Simulation summary

With BEEF-vdW, we obtain for a (100)-oriented In4AlAs5 surface in I-4, #82 (14.2 Å thick) (remark: doubtful: it includes the strain energy of another functional's geometry) a surface energy per unit area of 0.69 J/m2.
With HSE06, we obtain for Pb substituting for Ge in HfRu2Ge in Fm-3m (1 in 8) a substitution energy E_sub of 1.82 eV.
Calculations on a (110)-oriented Sc3GaO surface in Cmcm, #63 (12.7 Å thick) with HISS yield an electron work function of 3.10 eV.
Calculations on a neutral In vacancy (site 1 of 2) in In2GaAl3N6 in R3 (48-atom cell) with HISS (remark: doubtful) yield a calculated largest gap near EF of 1.171 eV.
With PBE0, we obtain for GaAl3As2Sb2 in R3m a calculated largest gap near EF of 1.202 eV and a calculated HOMO-LUMO gap of 1.202 eV.
Calculations on an Ag-on-Au substitution (Ag_{Au}) in La3Au3Sb4 in I-43d, #220 (1/12 substitution) with r2SCAN yield a lattice parameter along the a axis of 10.21 angstrom, an avg. dopant–NN distance (8 neighbors) of 2.998 angstrom and a ΔV_atom/V_atom of 0.075 %.
Calculations on a neutral P monovacancy (V_{P}) in KBPO4F in Cc, #9 (supercell of 48 atoms) with r2SCAN yield a calculated largest gap near EF of 3.037 eV and a calculated HOMO-LUMO gap of 1.423 eV.
Calculations on ThCd2 in P6/mmm, #191 with BEEF-vdW (remark: doubtful) yield a density of electronic states g(E) within roughly 0.2 eV on either side of the Fermi level of 0.890 states/eV per atom and a Fermi velocity averaged over the Fermi surface of 4.116 10⁵ m/s.
With LDA, we obtain for a neutral Se interstitial in Cd5Zn2S6Se in R3m (42-atom cell, from the pure elements) (remark: doubtful: it includes the strain energy of another functional's geometry) a ΔEf of 1.56 eV.
With PBEsol, we obtain for a Ge-on-Au substitution (Ge_{Au}) in Nb3Au2 in I4/mmm, #139 (1/10 substitution) a substitution energy E_sub of 0.12 eV.
With PBEsol+SOC, we obtain for MnNi2 in I41/amd a calculated bandgap energy of 0.00 eV.
With HSE06, we obtain for a (010)-oriented HfRh6Al5 surface in Cmmm, #65 (6.3 Å thick) a calculated bandgap energy of 0.00 eV.
Calculations on the (110) surface of AcSCl in F-43m (12.3 Å film) with r2SCAN yield a calculated lowest direct bandgap of 3.667 eV.
With HISS+SOC, we obtain for HfSn3S7Se in R3m, #160 a calculated largest gap near EF of 1.735 eV and a calculated HOMO-LUMO gap of 1.735 eV.
Calculations on a neutral C monovacancy (V_{C}) in LaCoC in P42/mmc, #131 (supercell of 24 atoms) with PBEsol yield a DOS spin polarization near EF of -5.44 %, a total magnetization of the cell of 1.481 Bohr magnetons and a max. atomic spin moment ms of 0.398 Bohr magnetons.
Calculations on TaWNi12Ga2 in I4/mmm, #139 with OFR2 yield a density of electronic states g(E) within roughly 0.4 eV on either side of the Fermi level of 0.562 states/eV per atom.
With r2SCAN, we obtain for a neutral Ba monovacancy (V_{Ba}) in Ba2Cu4SnGe3 in P-4m2, #115 (30-site supercell, all Δμ = 0 relative to the elemental phases) a ΔEf of 3.64 eV.
With r2SCAN+rVV10, we obtain for a neutral I monovacancy (V_{I}) in Rb2ThCl2I4 in C2/m, #12 (supercell of 36 atoms) a total magnetization of the cell of 1 Bohr magnetons and a max. atomic spin moment ms of 0.345 Bohr magnetons.
Calculations on a (001)-oriented surface of monteponite (CdO) (21.2 Å thick) with r2SCAN yield an EA of 4.88 eV.
Calculations on a (100)-oriented CaSnS2 surface in P4/nmm, #129 (8.1 Å thick) with HSE06 yield a surface energy per unit area of 0.30 J/m2.
With r2SCAN, we obtain for a neutral Si vacancy (4-fold site) in Sr2Pt4NiSi3 in P-4m2 (30-atom cell) a density of electronic states g(E) within roughly 0.4 eV on either side of the Fermi level of 0.588 states/eV per atom.
With PET-OMat-S (machine-learned potential), we obtain for SbP3 in R3, #146 an incompressibility of 26 GPa.
Calculations on a (010)-oriented AgGaTe2 surface in P21/c, #14 (8.2 Å thick) with r2SCAN yield an E_vac − E_VBM of 5.38 eV.
Calculations on a (110)-oriented Ti5Zn4Al surface in P4/mmm, #123 (5.9 Å thick) with PBEsol yield an electron work function of 3.94 eV.
With optB88-vdW, we obtain for a (11-20)-oriented CsLuTe2 surface in P63/mmc, #194 (11.0 Å thick) an E_vac − E_VBM of 4.01 eV.
Calculations on a (110)-oriented RaTe surface in Fm-3m, #225 (12.6 Å thick) with SCAN+rVV10 yield an EA of 2.29 eV.
Calculations on a neutral Kr interstitial in H4CoO2Br2 in C2/m (27-atom cell) with SCAN+rVV10 yield a total magnetization of the cell of 9 Bohr magnetons and a max. atomic spin moment ms of 2.630 Bohr magnetons.
Calculations on a (100)-oriented HfTaSi surface in P4/nmm, #129 (11.3 Å thick) with r2SCAN yield an electron work function of 4.23 eV.
Calculations on a (11-20)-oriented KLuO2 surface in P63/mmc, #194 (6.7 Å thick) with PBEsol yield a calculated lowest direct bandgap of 1.986 eV.
With r2SCAN+SOC, we obtain for Tl2LiMnH6 in P-3m1, #164 a density of electronic states g(E) within roughly 0.4 eV on either side of the Fermi level of 0.148 states/eV per atom, a max. atomic spin moment ms of 2.126 Bohr magnetons and a maximum magnitude of the site-projected orbital moment of 0.018 Bohr magnetons.
With r2SCAN+SOC, we obtain for the (001) surface of TiGe in Cmcm (16.5 Å film) a density of electronic states g(E) within roughly 0.2 eV on either side of the Fermi level of 0.506 states/eV per atom.
With r2SCAN+D3(BJ)-ATM, we obtain for Hg substituting for Al in BiAlO3 in P4mm (1 in 8) a substitution energy E_sub of 9.29 eV.